O interstitial at the asymmetric Σ75 (3 -4 0)/(2 -11 10) grain boundary in fcc Rh (misorientation 52.2°), site 3 of 164, sorted from most to least stable with an ML potential, 0.92 solute atoms nm⁻²
functional: DFT (PBEsol)
remark: not checked against measurements
ΔE<sub>seg</sub> (reference: solute at its most stable site in bulk Rh, negative = favourable): -1.74 eV